{"compound": "matlockite-type BaFI", "space_group": "P4/nmm", "system": "(100) surface, 13.8 Å film", "method": "LAK", "theoretical smallest direct gap [eV]": 4.308}
{"compound": "InGaTe2", "space_group": "P3m1", "system": "sheet, 1 layer", "method": "HSEsol", "theoretical smallest direct gap [eV]": 2.059}